Calculated properties

crystal; symmetry; case; method; remark; substitution energy E_sub [eV]
Ca3Ni2Ga3; No. 11; Sc_Ca (9-fold site), site fraction 1/12; r2SCAN meta-GGA; -; -0.28
LuSi2NbO8; No. 82; Ge_Si (site 2 of 2), site fraction 1/8; HSE06 hybrid DFT; doubtful: it includes the strain energy of another functional's geometry; 3.40
rock-salt HfN; Fm-3m; Pt substituting for Hf, 1 in 16; HSE06 hybrid DFT; doubtful; 4.74
CaTi2O4; No. 63; Sn_Ti, site fraction 1/12; DFT-LDA; doubtful: it includes the strain energy of another functional's geometry; 6.03
D022 TaAl3; -; Au_Ta, site fraction 1/9; PET-OMat-S (machine-learned potential); -; 1.35
ordered Sc0.625Al0.375N; No. 10; O_N (site 2 of 4), site fraction 1/16; MACE-MPA-0 (machine-learned potential); -; -3.17
HfFePtAl; No. 216; Zn_Al, site fraction 1/8; vdW-DF2; doubtful: it includes the strain energy of another functional's geometry; 0.92
CsAlCl4; Pnma; S substituting for Cl (site 1 of 3), 1 in 32; MS1; doubtful: it includes the strain energy of another functional's geometry; 2.72